Computed values

At the r2SCAN level, Cs2Te4O9 (cesium tetratellurite) (P1, #1) shows a total magnetic moment per atom of 0.00 Bohr magnetons per atom.
At the PBE0 level, CsNaLi3Cl5 (Pm) shows a total magnetic moment per atom of 0.00 Bohr magnetons per atom.